{"formula": "InGaZnO4 (amorphous, quench rate = 270 K/ps)", "case": "In atom (with a share of the trapped electrons; neighbours O at 2.12, 2.15, 2.26 and 2.54 Å; nearest metal Zn at 2.72 Å; 1.92 Å from the defect) at an O vacancy (charge 0; the missing O was bonded to 2 In and 1 Zn; nearest metals Zn at 1.7 Å, In at 1.9 Å, In at 2.4 Å, Zn at 2.9 Å and Zn at 3.1 Å)", "xc": "LAK ΔSCF on r2SCAN geometries", "remark": "not checked against measurements; a learned potential made the glass", "core-level In 3d binding-energy shift (relative to its element's mean in the defect-free film) [eV]": -0.45}